Calculated properties

* MnAl2 [P4/mmm]: PBEsol+DMFT highest long-lived on-site d-electron moment in the paramagnetic (PM) phase 1.144 Bohr magnetons, largest instantaneous d-shell magnetic moment 2.183 Bohr magnetons, quasiparticle mass enhancement 2.550
* HfTi3C3Si [R3m]: PBEsol+DMFT highest long-lived on-site d-electron moment in the paramagnetic (PM) phase 0.075 Bohr magnetons, largest instantaneous d-shell magnetic moment 1.532 Bohr magnetons, quasiparticle mass enhancement 1.078
* CaCuO2 [P4/mmm], +1.8% shear strain between [001] and [100]: PBEsol+DMFT highest long-lived on-site d-electron moment in the paramagnetic (PM) phase 0.218 Bohr magnetons, largest instantaneous d-shell magnetic moment 0.788 Bohr magnetons, quasiparticle mass enhancement 1.978
* β-FeSi2: PBEsol+DMFT highest long-lived on-site d-electron moment in the paramagnetic (PM) phase 0.000 Bohr magnetons, largest instantaneous d-shell magnetic moment 1.573 Bohr magnetons
* L12 VIr3, at 2 gigapascals: PBEsol+DMFT highest long-lived on-site d-electron moment in the paramagnetic (PM) phase 0.118 Bohr magnetons, largest instantaneous d-shell magnetic moment 1.814 Bohr magnetons, quasiparticle mass enhancement 1.090
* pyrochlore Lu2V2O7 [Fd-3m]: PBEsol+DMFT highest long-lived on-site d-electron moment in the paramagnetic (PM) phase 0.985 Bohr magnetons, largest instantaneous d-shell magnetic moment 1.523 Bohr magnetons
* YCr2Ga2 [I4/mmm]: PBEsol+DMFT highest long-lived on-site d-electron moment in the paramagnetic (PM) phase 1.652 Bohr magnetons, largest instantaneous d-shell magnetic moment 2.684 Bohr magnetons, quasiparticle mass enhancement 2.738
* VO [P-62m]: PBEsol+DMFT highest long-lived on-site d-electron moment in the paramagnetic (PM) phase 1.440 Bohr magnetons, largest instantaneous d-shell magnetic moment 2.224 Bohr magnetons, quasiparticle mass enhancement 2.509
* SrMnSb2 [P4/nmm]: PBEsol+DMFT highest long-lived on-site d-electron moment in the paramagnetic (PM) phase 4.687 Bohr magnetons, largest instantaneous d-shell magnetic moment 4.722 Bohr magnetons
* WCo4Cu [F-43m]: PBEsol+DMFT highest long-lived on-site d-electron moment in the paramagnetic (PM) phase 0.252 Bohr magnetons, largest instantaneous d-shell magnetic moment 1.458 Bohr magnetons, quasiparticle mass enhancement 1.470
* PtFe6Ni7 [P4/mmm], at 1.5 GPa: PBEsol+DMFT highest long-lived on-site d-electron moment in the paramagnetic (PM) phase 2.346 Bohr magnetons, largest instantaneous d-shell magnetic moment 2.659 Bohr magnetons
* Co3AgAu2Sb6 [R-3]: PBEsol+DMFT highest long-lived on-site d-electron moment in the paramagnetic (PM) phase 0.235 Bohr magnetons, largest instantaneous d-shell magnetic moment 1.359 Bohr magnetons, quasiparticle mass enhancement 1.282
* Fe3Ir2PdNi6 [Pmm2]: PBEsol+DMFT highest long-lived on-site d-electron moment in the paramagnetic (PM) phase 2.620 Bohr magnetons, largest instantaneous d-shell magnetic moment 2.809 Bohr magnetons
* MnFe5In4 [P4/mmm]: PBEsol+DMFT highest long-lived on-site d-electron moment in the paramagnetic (PM) phase 2.570 Bohr magnetons, largest instantaneous d-shell magnetic moment 3.006 Bohr magnetons
* NaCoRhF6 [P312]: PBEsol+DMFT highest long-lived on-site d-electron moment in the paramagnetic (PM) phase 2.926 Bohr magnetons, largest instantaneous d-shell magnetic moment 2.938 Bohr magnetons
* MoWIr4Ga2 [P4/mmm]: PBEsol+DMFT highest long-lived on-site d-electron moment in the paramagnetic (PM) phase 0.133 Bohr magnetons, largest instantaneous d-shell magnetic moment 1.755 Bohr magnetons, quasiparticle mass enhancement 1.057